DFT results

Within r2SCAN + spin-orbit coupling, BiSbTe2S in R3m, No. 160 (remark: The undoped crystal's own electrons and holes change the coefficient by 10 μV/K or more up to 10¹⁸ per cm³ at 300 K, up to 10¹⁹ at 600 K and up to 10²⁰ at 900 K, and the second set's often at heavier doping and lower temperature too. Those values, of which some even have their sign reversed, hang on the gap, and on giving electrons and holes the same relaxation time. r2SCAN usually makes a gap too narrow. HSE06 gives these bands a gap of 0.05 eV) is found to have an intrinsic carrier concentration at 300 K of 2.6e+17 per cm³, an intrinsic carrier concentration at 600 K of 2.7e+18 per cm³ and an intrinsic carrier concentration at 900 K of 1.2e+19 per cm³.

AuIrSe2 in R-3m was studied in HSE06 + spin-orbit coupling, where its intrinsic carrier concentration at 900 K equals 3.9e+16 per cm³.